First-principles data

rev-vdW-DF2 run on I-transfer step from adsorbed MoI3 to the Mo(110) surface, MoI3* → MoI2* + I* (remark: this method missed its lab check; a bond is so stretched that an adsorbate may be little more than its pieces; the barrier may be too low, as DFT didn't follow the whole path) finished: forward barrier Ea,fwd, referenced to the adsorbed reactant = 0.14 eV
RPBE//rev-vdW-DF2 run on CN_ad → Cad + N_ad on the (10-15) surface of Ru finished: forward barrier Ea,fwd, referenced to the adsorbed reactant = 1.39 eV